optPBE-vdW gives HgAg2GeS3Te (Cm) (+3% isotropic strain within the (001) plane) (remark: without LO-TO splitting) an ω_max(Γ) of 323 1/cm.
PBEsol predicts that Sn2CuCo (I-4m2) (remark: without LO-TO splitting) has an ω_max(Γ) of 192 1/cm.
SevenNet-0 (machine-learned potential) gives CuAgAu2 (Immm) (remark: without LO-TO splitting) an ω_max(Γ) of 152 1/cm.
PET-MAD-S 1.6 (machine-learned potential) predicts that ordered Cd0.25Zn0.75Se0.5Te0.5 (Pm) (-3.6% isotropic strain within the (010) plane) (remark: without LO-TO splitting) has an ω_max(Γ) of 228 1/cm.
r2SCAN predicts that ordered Sn0.25Si0.25Ge0.5 (Pm) (under uniaxial strain of +1% in the [010] direction) (remark: without LO-TO splitting) has an ω_max(Γ) of 382 1/cm.
PBEsol gives Sn2Pd (Fm-3m) (under uniaxial strain of -1.5% in the [001] direction) (remark: without LO-TO splitting) an ω_max(Γ) of 144 1/cm.
HSEsol predicts that Cu5Sn (R32) (remark: without LO-TO splitting) has an ω_max(Γ) of 230 1/cm.
optPBE-vdW predicts that AlGaLa (P63/mmc) (remark: without LO-TO splitting) has an ω_max(Γ) of 322 1/cm.
PET-OMat-S (machine-learned potential) gives Ru2MoTi (Cmcm) (remark: without LO-TO splitting) an ω_max(Γ) of 273 1/cm.
HSE06 gives InCu2Rh (P4/mmm) (under uniaxial strain of +1.2% in the [001] direction) (remark: without LO-TO splitting) an ω_max(Γ) of 220 1/cm.
PET-OMat-S (machine-learned potential) gives β-ZrBaF6 (+1.5% isotropic strain within the (001) plane) (remark: without LO-TO splitting) an ω_max(Γ) of 533 1/cm.
MACE-MPA-0 (machine-learned potential) predicts that HgZn2YMg (I-4m2) (remark: without LO-TO splitting) has an ω_max(Γ) of 233 1/cm.
SevenNet-0 (machine-learned potential) gives VZrTaN3 (P-6) (remark: without LO-TO splitting) an ω_max(Γ) of 579 1/cm.
rVV10 predicts that Ga2TeS (P63mc) (at 2 GPa) (remark: without LO-TO splitting) has an ω_max(Γ) of 299 1/cm.
PET-OMAD-S (machine-learned potential) gives HfCoNiSi3 (R3m) (-0.5% biaxial strain in the (0001) plane) (remark: without LO-TO splitting) an ω_max(Γ) of 347 1/cm.
PBEsol gives MoSiSb (I4mm) (remark: without LO-TO splitting) an ω_max(Γ) of 309 1/cm.